First-principles data

## gaseous SeO2(OH)2⁺, doublet, cation of: dihydroxodioxoselenium
ωB97X-D3(BJ) results
highest Hirshfeld spin population on one lone O on the central Se: 0.88
Hirshfeld spin population on each hydroxo ligand: 0.00